compound  case  method  remark  result
cubic gallium phosphide  vacancy–Te complex (V(P)–Te(P)), lowest-energy configuration for each charge state  DD-r2SCAN  not checked against measurements  defect relaxation volume for q = 0 -4.5 Å3; min. slope of formation energy vs. (001) biaxial tensile strain across orientational variants of the defect, charge 0 -64 meV/%; upper bound over defect orientations of the formation energy change per unit tensile biaxial strain in the (001) plane, defect charge 0 215 meV/%; lowest slope of formation energy vs. tensile strain among defect orientations, uniaxial stress along [110], charge 0 -51 meV/%; strain derivative of the defect formation energy for uniaxial stress along [110] (tensile strain positive), charge state 0, maximum over defect orientations 119 meV/%
an antiparallel bilayer of CdI2-type ZnCl2 on PtS2 sliding from AbC AcB to AbC BaC stacking  sites lettered from the bottom, anions in capitals, strained to a common lattice  optB86b-vdW  not checked against measurements; this method probably binds layers somewhat too strongly  binding energy between the layers in the AbC AcB stacking 18.40 meV/Å²; ΔE_slide out of the AbC AcB stacking configuration 13.03 meV per unit cell; Eb per area for sliding from AbC AcB stacking order 1.199 meV/Å²; ΔE_slide out of the AbC BaC stacking configuration 12.25 meV per unit cell
inward transport of hydrogen atoms at the (10-11)-oriented ruthenium surface  H_ads → H_sub for the weakest-bound of 10 adatoms per cell (15.1 atoms nm⁻²), minimum-energy sites, subsurface site taken within the first 2.15 Å, coadsorbates staying on the surface  rev-vdW-DF2  not checked against measurements; the saddle leads to a state with another adatom moved  overall energy barrier without zero-point correction 1.31 eV; ΔE_ZPE (transition state minus initial state) 0.06 eV; kinetic prefactor (300 °C) 8.4e+12 s⁻¹
bare Mo(110)  C atom (bonded to 2 H, O and C; one of 3 alike) of intact adsorbed (3-aminopropyl)triethoxysilane, coverage 0.65 per nm²  RPBE ΔSCF on r2SCAN+rVV10 geometries  not checked against measurements  core-level C 1s binding-energy shift (relative to C bonded to 2 H, O and C in gaseous APTES, after adding the adsorbate-free surface's work function) -0.79 eV
ZB indium phosphide  Ag-on-In substitution, charge -2, atom: In with 4 P at 2.52 to 2.58 Å, 4.1 Å from the defect  r2SCAN meta-GGA  -  In Bader charge q (ground state) 0.81 e; shift in the QTAIM atomic charge of In from its value in the defect-free crystal -0.01 e
surface dissociation step HfBr2* + * → HfBr* + Br* on Hf/N-terminated HfN(100)  -  RPBE//rev-vdW-DF2  -  reaction barrier measured from the adsorbed reactant 1.09 eV
In-Ga-Zn oxide (amorphous, 2:1:3 metal atomic ratio)  O atom (neighbours Zn at 2.07 Å (which has 4 O), In at 2.12 Å (6 O), In at 2.12 Å (6 O), Zn at 2.18 Å (4 O), Zn at 2.40 Å (5 O); 2.4 Å from the defect) at an O vacancy with one H 2.6 Å away (charge -1; as H on metal; the missing O was bonded to 3 In and 1 Zn; the metals nearest to the vacant site are In at 1.8 Å, Zn at 2.3 Å, In at 2.3 Å, In at 2.6 Å and Zn at 2.8 Å)  r2SCAN meta-GGA  such values missed their lab check; a learned potential made the glass; it may ionize in a larger cell; metals trap two of the electrons, and in HSE06 such forms are almost never as stable as charge +1; the sign means little, as η is near 1  ¹⁷O QCC (C_Q) 2.55 MHz; quadrupolar asymmetry 0.88
non-crystalline SiO2 layer over a non-crystalline InGaZnO4 underlayer  In atom (bonded to 5 O at 2.00 to 2.47 Å and 1 S at 2.60 Å; bonded to the added S; 0.3 Å into the amorphous SiO2 from the interface) at an O vacancy with added S (charge 0; 0.7 Å into the amorphous InGaZnO4 from the interface) in a stack  r2SCAN ΔSCF on HSE06 geometries  atoms' shifts narrowly missed their lab check; one small model of the interface  In 3d core-level shift relative to the same atom in the defect-free structure -0.04 eV